{"compound": "SiGe", "space_group": "C2", "system": "Sn substituting for Ge (site 2 of 3), 1 in 15", "method": "DFT-PBEsol", "substitution energy [eV]": 0.27}